Simulation summary

formula; symmetry; case; theory; remark; result
La4YIn5; P4/mmm; (110) surface, 10.8 Å film; optB88-vdW; -; electron work function 3.22 eV
LaNi₄Ti₇; Imm2; far configuration; r2SCAN+SOC; doubtful: it includes the strain energy of another functional's geometry; defect pairing energy (negative when pairing is favourable) -0.457 eV